At the HSE06 on r2SCAN+rVV10 geometries level, Al,Y-codoped t-Hf0.5Zr0.5O2 (P42/nmc) with 6.25% Al and 6.25% Y on the cation sublattice and 3.12% of O sites vacant for charge compensation (stress-free, Hf14Zr14Al2Y2O62 SQS supercell, one configuration) (remark: not checked against measurements; the tetragonal cell is distorted, and is tetragonal only on average) shows a computed VBM–CBM gap (counting any defect levels) of 5.61 eV.